| Crystal | Case | Method | Remark | Result |
|---|---|---|---|---|
| OH-functionalized amorphous SiO$_2$ (4.1 groups/nm²) | reaction O-H* + O-SiHMe(OEt)* → (O)2SiHMe* + EtOH (later ligand exchange; following O-H* + SiHMe(OEt)2 → O-SiHMe(OEt)* + EtOH; the grafted Si is bonded to one O of the surface), 1.45 nm² supercell | HSE06-D3(BJ)//r²SCAN+rVV10 | one patch of a glass that a learned potential made; the reference surface relaxed to a lower form | vacuum-aligned lowest empty level of the slab after reaction and purge of any gaseous product -1.60 eV |
| Ge(111) with a monolayer of H (one on each outermost Ge atom) | etch step (*Ge)SiH2(OH) + H2O(g) → *GeH + SiH2(OH)2(g) (H2O breaking the last Si-Ge back bond), 1.25 nm² surface cell | HSE06-D3(BJ)//r²SCAN+rVV10 | its k-points omit Γ, so the gap may be too wide | lowest unoccupied eigenvalue of the reacted slab, referenced to the vacuum level, with no gas-phase products present -3.05 eV |
| Si(110) with a monolayer of H (one on each outermost Si atom) | etch step (*Si)(*SiH)2SiF + HF(g) + H2O(g) → (*Si)(*SiH)SiF2 + *SiH2 + H2O(g) (HF breaking the Si-Si chain bond, with H2O as the proton's relay), 1.25 nm² surface cell | HSE06-D3(BJ)//r²SCAN+rVV10 | its k-points omit Γ, so the gap may be too wide | lowest unoccupied eigenvalue of the reacted slab, referenced to the vacuum level, with no gas-phase products present -3.26 eV |